When a W dopant on an Al site (WAl) in Al2SbAs (space group P-4m2, tetragonal) (ordered alloy) is calculated with HSE, the emission width at 300 K (hole capture at charge 0) is 0.26 eV.

When a Mo dopant on a Zr site (MoZr) in monoclinic ZrO2 (space group P21/c, monoclinic) is calculated with DD-RSH-CAM, the emission width at 300 K (electron capture at charge +1) is 0.76 eV.

When Bi on Mg's site in MgAl2O4 spinel (space group Fd-3m) is calculated with HSE, the emission width at 300 K (electron capture at charge +2) is 0.76 eV.

When La on Ge's site in rutile GeO2 (space group P42/mnm) is calculated with HSE (remark: not checked against measurements), the emission width at 300 K (electron capture at charge 0) is 0.81 eV.